Calculated properties

| formula | space group | system | functional | net spin moment of the cell [μB] | largest spin moment on one atom [μB] |
|---|---|---|---|---|---|
| Mg6MnO8 | Fm-3m | neutral O vacancy (5-fold site), 30-atom cell | r2SCAN | 6 | 3.049 |